- amorphous InGaZnO4 with a low mass density of 5.53 g cm⁻³, O atom (bonded to 2 In and 1 Ga; 2.68 Å from the defect) at an O vacancy holding two H (charge +2; as one H on metal and a hydroxyl; the missing O was bonded to 1 In, 1 Ga and 1 Zn; nearest metals Zn at 1.9 Å, In at 2.1 Å, Ga at 2.7 Å, Zn at 3.4 Å and Zn at 3.4 Å): r2SCAN meta-GGA (remark: such values missed their lab check; a learned potential made the glass) quadrupole coupling C_Q of ¹⁷O 5.48 MHz, field-gradient asymmetry η 0.04
- low quartz (SiO2), Cu(i)–Al(Si), charge -1, spin 1/2, about C2 symmetry, nucleus: O with 2 Si at 1.61 to 1.62 Å, 3.36 Å from the atom with the most spin, mean of 2 alike: r2SCAN on HSE06 geometries (remark: this charge is never the stable one; in a test radical the isotropic part was over 25% off the all-electron value) isotropic ¹⁷O hyperfine coupling a -6.93 MHz, axial ¹⁷O hyperfine coupling b (A∥ = a + 2b) -0.83 MHz
- reaction NH3* → NH2* + H* on Ru(0001) precovered with 1.9 chd per nm², 1.59 nm² cell, chd: 1,3-cyclohexadiene: harmonic transition-state theory on rev-vdW-DF2 (remark: this method missed its lab check on clean surfaces' barriers) log10 of the forward rate constant in s⁻¹ (200 °C) 3.5, log10 of the forward rate constant in s⁻¹ (300 °C) 5.2, log10 of the forward rate constant in s⁻¹ (400 °C) 6.5, log10 of the backward rate constant in s⁻¹ (300 °C, per site at unit coverages) 1.7
- t-HfO2, N(O) center, dopant-favourable growth limit, (Δμ_N, Δμ_O) = (-1.03, -3.99) eV with respect to the elements: r2SCAN with HSE06 band edges (remark: not checked against measurements) formation energy with Fermi level in mid gap 1.23 eV
- atomic Zr adsorbed on the Si-terminated surface of (021)-oriented C49 ZrSi2, bulk-terminated surface: RPBE (remark: the same calculation in r2SCAN missed its lab check on pure metals' adatoms; a lower form of the defect may exist; uses lower magnetic states in which it wasn't relaxed; another, rearranged cut of this plane is lower; this ideal face wouldn't be stable in equilibrium) migration barrier (along [100]) 1.29 eV, activation energy of diffusion, formation plus migration (along [100], stoichiometric crystal at 300 °C) 3.09 eV
- BHI2 adsorbed on the Mo(110) surface: rev-vdW-DF2 (remark: some starts fell apart, so it may be short-lived) shortest bond from adsorbate I to surface Mo 2.82 Å, longest I-B bond length within the adsorbate 2.18 Å, B-H bond length within the adsorbate 1.19 Å